{"formula": "hydrogenated amorphous silicon carbide (SiC:H) with 42% H (modelled as Si40C44H60)", "case": "reaction Si-H + HCl → Si-Cl + H2 of one molecule with one Si-H bond, at one 1.49 Å bond picked for a low transition state and for a low product, with the attacked Si bonded to 1 H and 3 C, and the leaving H to 1 Si, with the molecule beside it, before it reacts", "xc": "r²SCAN+rVV10", "remark": "the glass is a bond-switching model", "net Bader charge of the silicon atom under attack [e]": 2.75, "leaving H Bader charge [e]": -0.65, "AIM charge on the chlorine atom from the reactant molecule [e]": -0.40, "Bader charge of the transferred hydrogen [e]": 0.35}
{"formula": "amorphous MgSiO3", "case": "reaction Si-O + NH3 → Si-NH2 + H-O of one molecule with one Si-O bond, at one 1.61 Å bond picked as typical, with the attacked Si bonded to 4 O, and the leaving O to 1 Si and 3 Mg at angles of 82°, 99° and 113° to the bond, before the molecule comes", "xc": "r²SCAN+rVV10", "remark": "a learned potential made the glass", "net Bader charge of the silicon atom under attack [e]": 3.22, "leaving O Bader charge [e]": -1.63}
{"formula": "amorphous Si₃₆O₇₅H₆ cell representing SiO₂ with one OH per six silicon atoms", "case": "reaction Si-O + HCl → Si-Cl + H-O of one molecule with one Si-O bond, in the final state of the reaction at Si in 4-fold O coordination, cleaving a typical 1.64 Å bond to O that linked 2 Si at an angle of 132°", "xc": "r²SCAN+rVV10", "remark": "the glass is a bond-switching model", "net Bader charge of the silicon atom under attack [e]": 3.19, "leaving O Bader charge [e]": -1.47, "AIM charge on the chlorine atom from the reactant molecule [e]": -0.75, "Bader charge of the transferred hydrogen [e]": 0.64}
{"formula": "a-SiO₂", "case": "reaction Si-O + CH3OH → Si-OCH3 + H-O of one molecule with one Si-O bond, at one 1.62 Å bond picked for a low product, with the attacked Si bonded to 4 O, and the leaving O to 2 Si at an angle of 143° to the bond, in the product", "xc": "r²SCAN+rVV10", "remark": "a learned potential made the glass", "net Bader charge of the silicon atom under attack [e]": 3.25, "leaving O Bader charge [e]": -1.46, "AIM charge on the oxygen atom from the reactant molecule [e]": -1.40, "Bader charge of the transferred hydrogen [e]": 0.66}
{"formula": "amorphous organosilicate dielectric (SiCOH) with a CH₂ bridge fraction of 0.25 (model composition Si₃₂C₁₆O₄₈H₃₂)", "case": "reaction Si-O + HBr → Si-Br + H-O of one molecule with one Si-O bond, at one 1.64 Å bond picked for a low transition state, with the attacked Si bonded to 3 O and 1 C, and the leaving O to 2 Si at an angle of 135° to the bond, before the molecule comes", "xc": "r²SCAN+rVV10", "remark": "the glass is a bond-switching model", "net Bader charge of the silicon atom under attack [e]": 3.15, "leaving O Bader charge [e]": -1.64}
{"formula": "a-Si₄O₅N₂", "case": "reaction Si-O + H2O → Si-OH + H-O of one molecule with one Si-O bond, at one 1.67 Å bond picked for a low product, with the attacked Si bonded to 3 O and 1 N, and the leaving O to 2 Si at an angle of 91° to the bond, with the molecule beside it, before it reacts", "xc": "r²SCAN+rVV10", "remark": "a learned potential made the glass", "net Bader charge of the silicon atom under attack [e]": 3.21, "leaving O Bader charge [e]": -1.62, "AIM charge on the oxygen atom from the reactant molecule [e]": -1.26, "Bader charge of the transferred hydrogen [e]": 0.64}
{"formula": "amorphous SiCN:H with a hydrogen content of 39 at.% (simulation cell Si₃₆N₂₂C₂₈H₅₄)", "case": "reaction Si-N + H2O → Si-OH + H-N of one molecule with one Si-N bond, at one 1.79 Å bond picked for a low product, with the attacked Si bonded to 4 N, and the leaving N to 3 Si at angles of 112° and 127° to the bond, at the transition state", "xc": "r²SCAN+rVV10", "remark": "the glass is a bond-switching model", "net Bader charge of the silicon atom under attack [e]": 3.09, "leaving N Bader charge [e]": -2.19, "AIM charge on the oxygen atom from the reactant molecule [e]": -1.36, "Bader charge of the transferred hydrogen [e]": 0.55}
{"formula": "Si₂₇C₁₈O₄₅H₅₄ supercell representing low-k OSG (SiCOH) with 2 terminal methyls per 3 Si", "case": "reaction Si-CH3 + HBr → Si-Br + CH4 of one molecule with one Si-CH3 bond, pre-reaction complex at one representative 1.83 Å Si–C bond, attacked Si coordinated by 3 O and 1 C, leaving C by 3 H and 1 Si at 109°, 110° and 113° to that bond", "xc": "r²SCAN+rVV10", "remark": "the glass is a bond-switching model", "net Bader charge of the silicon atom under attack [e]": 3.15, "leaving C Bader charge [e]": -0.83, "AIM charge on the bromine atom from the reactant molecule [e]": -0.25, "Bader charge of the transferred hydrogen [e]": 0.24}